DFT results

With CCSD(T) embedded in MP2, we obtain for the (CH3)(SiH3)NH molecule on a silicon–germanium dimer of the (100) face of silicon a binding energy for molecular adsorption of 1.46 eV, a hydrogen transfer barrier ΔE‡ of 0.754 eV, a binding energy for dissociative chemisorption of 2.57 eV and an energy gain upon dissociation of 1.11 eV.

With HSE06 hybrid DFT, we obtain for Li2PbCl6 (P312) a calculated electronic band gap of 2.3 eV.

Calculations on Ba7Bi3O2 (I4/mmm) with DFT (PBE) yield a formation enthalpy of -1.5 eV/atom.

With r²SCAN+rVV10, we obtain for YBiCl6 (R-3) a net magnetic moment μ of 0.0 μ_B/atom.